Simulation summary

| Formula | Space group | System | Theory | Volume [Å³ per atom] |
|---|---|---|---|---|
| MnAu2Ga | Fm-3m | +1.2% uniaxial strain along [110] | HSE06 hybrid DFT | 16.8 |